{"formula": "In2NP", "sg": "R3m", "case": "+2% biaxial strain in the (0001) plane, other dimensions held", "xc": "DFT-PBE", "average nearest-neighbor distance [Å]": 2.335, "shortest bond length from N to its first coordination sphere [Å]": 2.194, "d_max from N to its first coordination shell [Å]": 2.362}
{"formula": "W3MnCo4P4", "sg": "Pm", "case": "+1.6% biaxial strain in the (010) plane, other dimensions held", "xc": "DFT-PBEsol", "average nearest-neighbor distance [Å]": 2.282, "shortest bond length from Mn to its first coordination sphere [Å]": 2.396, "d_max from Mn to its first coordination shell [Å]": 2.552}
{"formula": "In2AlP2Sb", "sg": "Imm2", "case": "+1.5% biaxial strain in the (100) plane, other dimensions held", "xc": "DFT-PBEsol", "average nearest-neighbor distance [Å]": 2.549, "shortest bond length from In to its first coordination sphere [Å]": 2.573, "d_max from In to its first coordination shell [Å]": 2.779}
{"formula": "AlN", "sg": "Fm-3m", "case": "+1.2% shear strain between [001] and [110]", "xc": "DFT-PBEsol", "average nearest-neighbor distance [Å]": 2.022, "shortest bond length from N to its first coordination sphere [Å]": 2.022, "d_max from N to its first coordination shell [Å]": 2.022}
{"formula": "SnSi6C7", "sg": "R3m", "case": "(0001)-plane biaxial strain: +2%, cell clamped out of plane", "xc": "DFT (r2SCAN)", "average nearest-neighbor distance [Å]": 1.904, "shortest bond length from C to its first coordination sphere [Å]": 1.847, "d_max from C to its first coordination shell [Å]": 2.064}
{"formula": "MnSiO4", "sg": "Cmmm", "case": "+1% biaxial strain in the (001) plane, other dimensions held", "xc": "DFT-PBE", "average nearest-neighbor distance [Å]": 1.826, "shortest bond length from Mn to its first coordination sphere [Å]": 1.877, "d_max from Mn to its first coordination shell [Å]": 1.965}
{"formula": "Cd4SSe2Te", "sg": "Pmm2", "case": "[010] axis strained by +2%, remaining dimensions unchanged", "xc": "DFT-PBEsol", "average nearest-neighbor distance [Å]": 2.643, "shortest bond length from Se to its first coordination sphere [Å]": 2.653, "d_max from Se to its first coordination shell [Å]": 2.666}
{"formula": "octalithium plumbate (Li8PbO6)", "sg": "R-3", "case": "(11-20)-plane biaxial strain: -3%, cell clamped out of plane", "xc": "DFT-PBEsol", "average nearest-neighbor distance [Å]": 1.892, "shortest bond length from O to its first coordination sphere [Å]": 1.825, "d_max from O to its first coordination shell [Å]": 2.186}